compound  symmetry  observed  theory  result
LaO₃Sc  No. 161  LaO3Sc (perovskite, Pnma): density = 5.786 g/cm³ (from unit-cell volume)  r²SCAN  ρ_calc 5.77 g cm⁻³; cohesive energy 7.11 eV/atom
F₁₂Pb₂Sr₃Tl₂  No. 12  -  r²SCAN  ρ_calc 6.16 g cm⁻³; cohesive energy 4.55 eV/atom
defect chalcopyrite Al₂CdS₄  -  density = 3.06 g/cm³ (thiogallate)  r2SCAN+rVV10  ρ_calc 3.13 g cm⁻³; formation energy with respect to competing phases -29 meV/atom; cohesive energy 4.17 eV/atom
GeNi₄P  No. 11  -  r²SCAN  ρ_calc 8.18 g cm⁻³; cohesive energy 4.68 eV/atom; DOS at EF 0.445 per eV per atom
ScNiB4  Cmmm  -  r²SCAN  ρ_calc 4.66 g cm⁻³; formation energy with respect to competing phases -35 meV/atom; cohesive energy 6.18 eV/atom; DOS at EF 0.31 per eV per atom
I₆LuRb₃  No. 14  -  r2SCAN+rVV10  ρ_calc 4.38 g cm⁻³; formation energy with respect to competing phases 20 meV/atom; cohesive energy 3.23 eV/atom
As₄P₂Pt₄Tl  No. 15  -  r²SCAN  ρ_calc 10.84 g cm⁻³; formation energy with respect to competing phases 54 meV/atom; cohesive energy 4.43 eV/atom; DOS at EF 0.30 per eV per atom
TlCu4Se3  P4/mmm  -  r²SCAN  ρ_calc 7.44 g cm⁻³; formation energy with respect to competing phases 18 meV/atom; cohesive energy 3.40 eV/atom; DOS at EF 0.35 per eV per atom
AlNi₅  No. 10  -  r²SCAN  ρ_calc 8.13 g cm⁻³; formation energy with respect to competing phases 76 meV/atom; cohesive energy 4.68 eV/atom; DOS at EF 0.84 per eV per atom
IrTaTe₄  No. 31  -  r2SCAN+rVV10  ρ_calc 9.15 g cm⁻³; formation energy with respect to competing phases -35 meV/atom; cohesive energy 4.74 eV/atom; DOS at EF 0.15 per eV per atom
DyRuSi  No. 129  -  r²SCAN  ρ_calc 8.49 g cm⁻³; formation energy with respect to competing phases -25 meV/atom; DOS at EF 0.58 per eV per atom
Pt3Cu2Zn  Immm  -  r²SCAN  ρ_calc 15.74 g cm⁻³; formation energy with respect to competing phases 7 meV/atom; cohesive energy 4.72 eV/atom; DOS at EF 0.38 per eV per atom
Cl₃GaMg  No. 148  -  r2SCAN+rVV10  ρ_calc 2.61 g cm⁻³; formation energy with respect to competing phases 99 meV/atom; cohesive energy 3.37 eV/atom
Sr2MgH6  P-3  -  r²SCAN  ρ_calc 3.10 g cm⁻³; cohesive energy 2.69 eV/atom
BaS₃Sn  No. 62  BaS3Sn (monoclinic): density = 4.14 g/cm³ (experimental)  r2SCAN+rVV10  ρ_calc 4.79 g cm⁻³; formation energy with respect to competing phases -18 meV/atom; cohesive energy 4.36 eV/atom
MgMnSi  No. 129  -  r²SCAN  ρ_calc 3.56 g cm⁻³; formation energy with respect to competing phases 33 meV/atom; cohesive energy 3.45 eV/atom; DOS at EF 0.39 per eV per atom
Ca₃GeO₅  No. 31  Ca3GeO5 (triclinic, P-1): density = 3.55 g/cm³  r²SCAN  ρ_calc 3.49 g cm⁻³; cohesive energy 5.56 eV/atom
Cs2Cu5Au12  R-3m  -  PBE  ρ_calc 13.02 g cm⁻³; formation energy with respect to competing phases 96 meV/atom; cohesive energy 2.96 eV/atom; DOS at EF 0.25 per eV per atom
BaO₂Rb₂  No. 164  -  r2SCAN+rVV10  ρ_calc 4.67 g cm⁻³; formation energy with respect to competing phases 48 meV/atom; cohesive energy 3.68 eV/atom
monoclinic MoO₄Rb₂  -  density = 3.85 g/cm³  r²SCAN  ρ_calc 3.88 g cm⁻³; formation energy with respect to competing phases -152 meV/atom; cohesive energy 4.92 eV/atom
Cl₄In₂MgO₂  No. 12  -  vdW-DF-cx  ρ_calc 3.91 g cm⁻³; formation energy with respect to competing phases 4 meV/atom
CdOSSr  No. 186  -  r²SCAN  ρ_calc 4.77 g cm⁻³; formation energy with respect to competing phases -18 meV/atom; cohesive energy 4.08 eV/atom
PdPt₂Si  No. 140  -  r²SCAN  ρ_calc 14.86 g cm⁻³; formation energy with respect to competing phases 80 meV/atom; cohesive energy 5.55 eV/atom; DOS at EF 0.19 per eV per atom
LaPdSi3  I4mm  -  r²SCAN  ρ_calc 5.96 g cm⁻³; formation energy with respect to competing phases 6 meV/atom; cohesive energy 5.13 eV/atom; DOS at EF 0.24 per eV per atom